Simulation summary

Compound & Symmetry & System & Functional & Remark & Result \\
\hline
HfSn3S7Se & R3m & - & PET-OMat-S (machine-learned potential) & - & lowest optical phonon at the zone centre (negative if imaginary) 36.58 cm⁻¹; mean lattice thermal conductivity at 300 K 2.701 W/(m K); lattice thermal conductivity across the c axis at 300 K 2.320 W/(m K); lattice thermal conductivity along the c axis at 300 K 3.465 W/(m K); mean lattice thermal conductivity at 300 K with a single isotope of each element 2.722 W/(m K) \\
graphite (carbon) & P6_3/mmc & +1.2% shear, axes [11-20] and [0001] & rVV10 & - & lowest optical phonon at the zone centre (negative if imaginary) 44.69 cm⁻¹ \\
Hg6MgTe7 & R3m & -1.6% axial strain in the [0001] direction & r2SCAN & - & lowest optical phonon at the zone centre (negative if imaginary) 12.90 cm⁻¹ \\
ordered CuGeS0.5Te1.5 & R3m & - & MACE-MPA-0 (machine-learned potential) & - & lowest optical phonon at the zone centre (negative if imaginary) -75.47 cm⁻¹ \\
RuNdSi3 & I4mm & - & SevenNet-0 (machine-learned potential) & - & lowest optical phonon at the zone centre (negative if imaginary) 62.81 cm⁻¹ \\
Se2S & C2 & - & rVV10 & doubtful: it relaxed to a cell whose proportions differ from the given one's by over 8% & lowest optical phonon at the zone centre (negative if imaginary) 117.6 cm⁻¹ \\
SRO & I4/mcm & +2% axial strain in the [001] direction & MACE-MPA-0 (machine-learned potential) & - & lowest optical phonon at the zone centre (negative if imaginary) -52.45 cm⁻¹ \\
AlB2-type CaSi2 & P6/mmm & - & r2SCAN & - & lowest optical phonon at the zone centre (negative if imaginary) -62.39 cm⁻¹ \\